DFT results

1. NbNdNaKO$_{5}$ (P4/nmm): r2SCAN+rVV10 (remark: 4f moments left out) net magnetic moment μ 0.0 μB/atom
2. ZnBeSi2N4 (Pc): r²SCAN net magnetic moment μ 0.0 μB/atom
3. SnAuCsS$_{3}$ (P4/mcc): r2SCAN+rVV10 net magnetic moment μ 0.0 μB/atom
4. Sc8N5 (R-3m): r²SCAN net magnetic moment μ 0.0 μB/atom
5. Nb$_{2}$SiTe$_{4}$ (P$\bar{1}$): r2SCAN+D4 net magnetic moment μ 0.0 μB/atom
6. Sc$_{2}$PbS$_{4}$ (Pnma): r²SCAN net magnetic moment μ 0.0 μB/atom
7. In$_{7}$MnMg$_{8}$F$_{40}$ (C2): r²SCAN (remark: the magnetic order is undecided) net magnetic moment μ 0.1 μB/atom
8. AlZn$_{2}$O$_{2}$N (Imm2): HSE net magnetic moment μ 0.0 μB/atom
9. Ta$_{2}$HfC$_{2}$ (Immm): GGA-PBEsol net magnetic moment μ 0.0 μB/atom
10. MgFe2O4 (Fd-3m): r2SCAN+U net magnetic moment μ 0.0 μB/atom; vs experimental value: saturation moment per atom 0.157 μB (spinel, 0 K)
11. HoCr4Al8 (I4/mmm): r²SCAN (remark: 4f moments left out) net magnetic moment μ 0.0 μB/atom
12. NiAl$_{3}$ (nickel trialuminide) (Pnma): r²SCAN net magnetic moment μ 0.0 μB/atom
13. Zr$_{3}$HfC$_{4}$ (Pm$\bar{3}$m): r²SCAN net magnetic moment μ 0.0 μB/atom
14. CoBaO$_{2}$ (P3$_{1}$21): r²SCAN net magnetic moment μ 0.0 μB/atom
15. GaNi$_{6}$La$_{12}$ (Im$\bar{3}$): r²SCAN net magnetic moment μ 0.0 μB/atom
16. SnGa$_{4}$O$_{8}$ (C2/m): r2SCAN+rVV10 net magnetic moment μ 0.0 μB/atom
17. Ni$_{6}$O$_{7}$ (P$\bar{1}$): r²SCAN (remark: the magnetic order is undecided) net magnetic moment μ 0.0 μB/atom
18. GaPt$_{6}$Ge (I$\bar{4}$2m): r²SCAN net magnetic moment μ 0.0 μB/atom
19. HfGeSe$_{3}$ (R$\bar{3}$): r2SCAN+rVV10 net magnetic moment μ 0.0 μB/atom
20. 1T-palladium diselenide (P$\bar{3}$m1): r²SCAN net magnetic moment μ 0.0 μB/atom
21. V$_{6}$Ta$_{7}$ (R$\bar{3}$m): r²SCAN net magnetic moment μ 0.0 μB/atom
22. TiHf$_{7}$O$_{16}$ (P$\bar{1}$): r²SCAN net magnetic moment μ 0.0 μB/atom
23. RbBa7W8O32 (P1): B3LYP net magnetic moment μ 0.0 μB/atom
24. Pt$_{2}$RhBa$_{6}$ (Pnnm): r²SCAN net magnetic moment μ 0.0 μB/atom